First-principles data

formula & space group & case & functional & remark & result & lab value \\
\hline
AlN & F-43m & -2% uniaxial strain along [001] & DFT (PBEsol) & - & direction-averaged optical dielectric constant 4.631; long-wavelength refractive index n∞ averaged over polarisation directions 2.152; Δn (ne − no) 0.006 & unstrained AlN (P63mc): refractive index = 2.1 (infrared); unstrained AlN (zinc blende, F-43m): electronic permittivity = 4.2 \\
CsRbBi₂F₈ & P2/m, monoclinic & - & DFT (PBEsol) & - & direction-averaged optical dielectric constant 2.788 & - \\
zinc-blende CdS & F-43m & - & DFT (PBE) & doubtful & direction-averaged optical dielectric constant 6.338; long-wavelength refractive index n∞ averaged over polarisation directions 2.518 & electronic permittivity = 5.27 (zincblende), refractive index = 2.5 (hawleyite, at 589 nm) \\
zinc-blende gallium mononitride & - & - & PBE+D2 & - & direction-averaged optical dielectric constant 6.165 & electronic permittivity = 5.35 (zinc blende, single crystal, 300 K) \\
ScAlN2 & P4/mmm & -1% biaxial strain in the (110) plane & DFT (LDA) & doubtful & direction-averaged optical dielectric constant 9.919 & - \\